We ran r2SCAN+rVV10 on Co/Cu(111) (single adatom, 1.5% biaxial compression) and found that its nearest-neighbour distance to Cu at the saddle point for the most facile hop is 2.32 Å, its height h at the TS of the most favorable hop, above the top atom of the clean surface is 1.83 Å, its Bader charge at the saddle point of the lowest-barrier hop is 0.22 e and its absolute Hirshfeld spin moment of the adatom at the saddle point of the easiest hop is 2.12 Bohr magnetons.